DFT results

CaRhBi [Pnma, No. 62]
functional: r²SCAN+rVV10
magnetic moment: 0.0 μB per atom

Zr4BN2 [C2/m]
functional: r2SCAN
logarithmic mean energy of the phonons that couple in r2SCAN: 30.6 meV
London penetration depth without defects: 72 nm
coherence length without defects in r2SCAN: 508 nm
spread of the superconducting gap over the Fermi surface in r2SCAN: 74 %
product of λ and the phonons' mean square energy in r2SCAN: 698 meV²

Ag2CdSiTeS3 [Cm, No. 8]
functional: r²SCAN+rVV10
magnetic moment: 0.0 μB per atom

Ag2HgSnTe4 [I-42m]
functional: r2SCAN
formation energy: -0.2 eV per atom

Cu2HgSnTe4 [I-42m, No. 121]
functional: PBEsol
shear modulus: 20 GPa
Young's modulus: 52 GPa

Ti4TaOs [C2/m, No. 12]
functional: r2SCAN
volume: 16 Å³ per atom

RbLa2Ti2TaO10 [P4mm, No. 99]
functional: r2SCAN
density: 5.84 g/cm³
energy above competing phases: 24 meV/atom
cohesive energy: 6.77 eV/atom

Mg2FeO4 [Cmmm, No. 65]
functional: r²SCAN+U
free path beyond which half of the heat is carried at 300 K by the Boltzmann equation in r2SCAN+U: 27.9 nm
share of the heat-carrying phonons' scattering that is by four-phonon collisions at 300 K by the Boltzmann equation in r2SCAN+U: 4.1 %

Bi3SbO7 [P-1, No. 2]
functional: HSE06 with spin-orbit coupling where it matters, over all directions
electron effective mass: 0.99 electron masses

PaPd12In3 [P4/mmm, No. 123]
functional: r2SCAN
formation energy: -0.6 eV per atom

defect chalcopyrite zinc gallium selenide
functional: r²SCAN+rVV10
shear modulus: 29 GPa
Young's modulus: 71 GPa

Ba8AgGa2 [C2/m, No. 12]
functional: r²SCAN+rVV10
density: 4.36 g/cm³
energy above competing phases: 79 meV/atom
cohesive energy: 2.61 eV/atom
states at Fermi level: 0.93 per eV per atom